DFT results

formula & system & theory & remark & result \\
\hline
missing O atom with N added, near the boundary of amorphous Al₂O₃ on amorphous InGa₃Zn₂O₈ & a-Al₂O₃ side of interface 1, d = 5.2 Å & HISS & one site in one model; a metastable level in HSE06; includes a wider rearrangement of the stack; the same calculation in HSE06 missed its lab check & (+4/+3) charge transition level above the VBM of amorphous InGa₃Zn₂O₈ 1.40 eV; (+3/+2) charge transition level above the VBM of amorphous InGa₃Zn₂O₈ 2.52 eV; (+2/+1) charge transition level above the VBM of amorphous InGa₃Zn₂O₈ 2.31 eV \\
near-interface Zn_Hf in an a-HfO₂/a-InGa₃Zn₂O₈ stack & layer: amorphous InGa₃Zn₂O₈, distance from interface 1: 0.1 Å, bonded atoms: 6 O & TASK & one site in one model; one charge is only metastable; the glass itself may hold the carrier; includes a wider rearrangement of the stack; involves a charge at which the stack's own anions bond to each other; not converged with the cell's size; the same calculation in HSE06 missed its lab check & (+2/+1) charge transition level above the VBM of amorphous InGa₃Zn₂O₈ -0.80 eV \\